{"formula": "(110) NbTiCN surface", "sg": "C2/m", "case": "7.8 Å thick layer", "xc": "vdW-DF3-opt1", "work function [eV]": 3.51}
{"formula": "NbLaSi3", "sg": "P63/mmc", "case": "Sr substitutional on La, substituted fraction x = 1/6", "xc": "PBEsol", "near-Fermi-level density of states (DOS, window half-width ≈ 0.4 eV) [states/eV per atom]": 0.414}
{"formula": "Zn2SrCs2S4", "sg": "C2/m", "xc": "PET-OMat-S (machine-learned potential)", "frequency of the lowest Γ-point optical mode (negative values denote imaginary frequencies) [cm^-1]": 39.46}
{"formula": "VTi2O5", "sg": "C2/c", "case": "Hf substitutional on Ti, substituted fraction x = 1/8", "xc": "PBEsol", "remark": "doubtful: it relaxed to a cell whose proportions differ from the given one's by over 8%", "energy of substitution [eV]": -0.57}
{"formula": "SnInAu", "sg": "P42/mmc", "xc": "r2SCAN", "formation energy [eV/atom]": -0.19}
{"formula": "(101) ZnRh5 surface", "sg": "P4/mmm", "case": "7.8 Å thick layer", "xc": "r2SCAN", "surface energy γ [J m⁻²]": 2.32}
{"formula": "Co9Nb2Ta", "sg": "P4/mmm", "case": "neutral Nb vacancy, periodic cell with 48 atoms", "xc": "PBEsol", "near-Fermi-level density of states (DOS, window half-width ≈ 0.4 eV) [states/eV per atom]": 1.190, "spin polarization near the Fermi level [%]": -14.79, "net spin magnetic moment per cell [μ_B]": 10.04, "maximum site-projected spin moment [μ_B]": 0.830}
{"formula": "(110) Al3Sc5 surface", "sg": "P4/mmm", "case": "4.4 Å thick layer", "xc": "PBEsol", "work function [eV]": 3.51}